Computed values

rearranged bare monoclinic HfO2(001) after replacement of 2.8 O/nm² with 2 Br each, removal of one surface atom as HfBr4(g), cell area 1.05 nm² | r2SCAN+rVV10 (remark: not checked against measurements; a rebuilt layer, which a real surface needn't reach; an upper bound) | removal energy (at the easiest site found, with any ligands taken from the surface) 4.68 eV
OH-covered bixbyite-type In2O3(111) with 3.4 nm⁻² bridge-bonded OH, after one-for-one F-for-OH exchange of 2.3 OH nm⁻², removal of one surface atom as InF3(g), cell area 1.78 nm² | rev-vdW-DF2//r2SCAN+rVV10 (remark: not checked against measurements; an upper bound) | removal energy (at the easiest site found, with any ligands taken from the surface) 7.89 eV